SrYZn2Si2 in P-3m1 by HSE12s -> density of states within about 0.2 eV of the Fermi level 0.378 states/eV per atom